First-principles data

wurtzite AlN in P63mc, Mo on Al's site, charge +2, spin 1/2, about Cs symmetry, nucleus: Mo with 4 N at 1.88 to 1.95 Å, part of the defect and with the most spin | r2SCAN on HSE06 geometries (remark: not checked against measurements) | molybdenum-95 NQCC: -5.79 MHz